DFT results

Calculations on a neutral strontium-on-tin antisite defect (Sr_Sn) (site 2 of 3) in Ga3 Mg1 Sn4 Sr2 (#115) (30 atoms/cell) with hybrid DFT (HSE06) yield a density of states within about 0.4 eV of the Fermi level of 0.288 states/eV per atom. Calculations on the (110) surface of Pb3Sn3SeTe5 (P2/m) (7.7 Å film) with DFT (r2SCAN) yield an ionization energy of 4.9 eV. With vdW-DF3-opt1, we obtain for Pb8Se3Te4S (Pm) (remark: doubtful: it includes the strain energy of another functional's geometry) an energy of mixing from Pb8Se3Te5 and Pb8Se3S5 in the P2/m structure of 17.24 meV/atom. With TM, we obtain for HfCu2Al (P63/mmc) a density of states within about 0.4 eV of the Fermi level of 0.358 states/eV per atom. With PBEsol+SOC, we obtain for a neutral F interstitial in UCaO4 (R-3m) (24-atom cell) (remark: doubtful: the moment doesn't fit the electron count, so bands are partly filled on this k-mesh) a net spin moment of the cell of 0.830 μB, a largest spin moment on one atom of 0.137 μB and a largest orbital moment on one atom, in size of 0.010 μB. With PET-MAD-S 1.6 (machine-learned potential), we obtain for Bi1 Te3 Y4 (#65) a highest zone-centre vibration of the computed cell of 160.5 cm⁻¹. With hybrid DFT (HSE06), we obtain for a neutral phosphorus-on-gallium antisite defect (P_Ga) (site 4 of 4) in ordered In₀.₂₅Ga₀.₇₅P₀.₈₇₅As₀.₁₂₅ (#8) (32-atom cell, chemical potentials of the pure elements) (remark: doubtful: it includes the strain energy of another functional's geometry) a formation energy of 3.2 eV. Calculations on the (010) Ba1 Br1 H1 O1 surface (#62) (d_slab = 8.6 Å) with hybrid DFT (HSE06) yield an ionization energy of 7.1 eV.